Simulation summary

- zircon-type HfSiO4, Al at the Si position neighboring B at the Si position (Al_Si–B_Si), ground-state configuration in each charge state: DD-r2SCAN (remark: not checked against measurements) (0/-) CTL above the VBM 1.75 eV, pressure dependence of the (0/-1) level above E_V, d(E_T − E_V)/dP -22 meV/GPa, rate of change with pressure of E_C − E_T for the (0/-1) level 46 meV/GPa
- rhombohedral Bi2Te3 (space group R-3m), Si interstitial (Si_i): r2SCAN+rVV10 with HSE06 band edges (remark: a lower state may be missing; spin-orbit coupling matters here, and is left out; this method missed its lab check) (4+/2+) CTL above the VBM 0.32 eV, (4+/2+) CTL below the CBM 0.53 eV
- beta-Ga2O3, Ti at the Ga position neighboring Zn at the Ga position (Ti_Ga–Zn_Ga), ground-state configuration in each charge state: DD-r2SCAN (remark: its two charges lie on unlike sites or axes; not checked against measurements) (+/0) CTL above the VBM 1.30 eV, pressure dependence of the (+1/0) level above E_V, d(E_T − E_V)/dP -3 meV/GPa, rate of change with pressure of E_C − E_T for the (+1/0) level 48 meV/GPa
- zinc-blende GaAs (space group F-43m), Zn at the Ga position neighboring a missing As atom (Zn_Ga–v_As), total spin moment of 1 μB in the -1 charge state and 0 μB in the -2 charge state: r2SCAN (remark: one charge is never the lowest (negative U); this method missed its lab check) (-/2-) CTL above the VBM 0.85 eV, (-/2-) CTL below the CBM 0.11 eV